DFT results

crystal; functional; remark; length of the breaking Mo-O bond in the transition state [angstrom]; ν‡ (magnitude of the imaginary frequency, fixed slab) [cm^-1]; net Bader charge of the adsorbate at the transition state [e]; ΔE_ZPE‡ for the forward reaction [eV]
O-transfer step from adsorbed MoO₂F₂ to the Mo(321) surface, MoO₂F₂* → MoOF₂* + O*; rev-vdW-DF2; it probably has a faster way to split; 2.71; 131; -2.31; -0.02